Computed values

Cs2PbSe3 in C2/m | PBEsol (remark: doubtful) | CBM effective mass: 0.34 m_e
Sb2SeTe2, two-dimensional (2D) nanosheet, +0.75% biaxial strain in its plane | PBE | CBM effective mass: 0.10 m_e
rock-salt HfN in Fm-3m | r²SCAN | B_0: 292 GPa; vs observed: bulk modulus = 306 GPa (rock salt, from single-crystal elastic constants)
ZnGeO2 in P4mm | PBE (remark: doubtful: it includes the strain energy of another functional's geometry) | E_f: -1.0 eV per atom